crystal	symmetry	case	method	ρ_0λ within the basal plane [10⁻¹⁶ Ω m²]	ρ × λ parallel to the c axis [10⁻¹⁶ Ω m²]
Ge1 Nb1 Pd1	P-6m2	cell parameters taken from HfPdGe	r²SCAN	15.05	10.43